Crystal; Symmetry; Method; Result
Ag3Au3In; #176; r²SCAN; "4d orbital population per Ag atom (occupied states) 9.8; silver 4d band centre (filled states only, Fermi level at zero) -5.00 eV; 5d orbital population per Au atom (occupied states) 9.8; gold 5d band centre (filled states only, Fermi level at zero) -4.38 eV; 5s orbital population per In atom (occupied states) 1.4; indium 5s band centre (filled states only, Fermi level at zero) -6.17 eV"
Sc4MgRu3; #123; r²SCAN; "spectral width of the indefinite-permittivity range 0.00 eV; average interband dielectric loss factor ε″ over the 800–2500 nm band 31"
Pt3Cu12Au; #123; r²SCAN; "⟨q_Bader⟩(Pt) -0.69 e; ⟨q_Bader⟩(Cu) 0.22 e; ⟨q_Bader⟩(Au) -0.57 e"
CaSbSe2F; #129; r2SCAN+rVV10; N(E_F) 0.010 per eV per atom
AgPd2Te4; #10; r2SCAN+rVV10; "CIE 1976 lightness 83; colour parameter a* 1; b* coordinate in CIELAB colour space 5; C*_ab 5"
CsLi2NbS4; #121; r2SCAN+rVV10; "m*_DOS (electrons) 1.6 m_e; effective density of states in the conduction band at 300 K 5.2e+19 per cm³; energy distance from the lowest conduction band to the next 0.35 eV; m_h 1.6 m_e; hole density-of-states effective mass 2.9 m_e; effective valence band density of states (300 K) 1.2e+20 per cm³"
Ir2Se3; #167; r2SCAN + spin-orbit coupling; bandgap (r2SCAN, SOC included) 0.54 eV
ZrSn3; #63; r²SCAN; "CIE 1976 lightness 83; colour parameter a* -1; b* coordinate in CIELAB colour space 2; C*_ab 2"
NaTlTcCl6; P-31c; r2SCAN+rVV10; "electric field gradient V_zz at Na 0.37 ×10²¹ V/m²; quadrupole asymmetry parameter for sodium 0.01; Na quadrupolar coupling magnitude 0.930 MHz; highest nuclear quadrupole resonance frequency of sodium 0.465 MHz; electric field gradient V_zz at Tl -1.42 ×10²¹ V/m²; quadrupole asymmetry parameter for thallium 0.06"
Pd2CuGa8; #12; r²SCAN; "Cu quadrupolar coupling magnitude 19.9 MHz; highest nuclear quadrupole resonance frequency of copper 9.96 MHz"
Hf4SnC2Bi; #187; r²SCAN; "spectral width of the indefinite-permittivity range 0.00 eV; average interband dielectric loss factor ε″ over the 800–2500 nm band 29"
Au7Zn2Ga; #15; r²SCAN; theoretical density 15.7 g/cm^3